First-principles data

compound  symmetry  method  result
Ba4Sb2O9  P6_3/m  r²SCAN  E_hull 0.0 meV per atom; cohesive energy per atom 5.07 eV/atom; density 5.86 g/cc; formation energy with SOC -2.480 eV/atom
LaNiIn2  Cmcm  r²SCAN  DOS at E_F 0.62 per eV per atom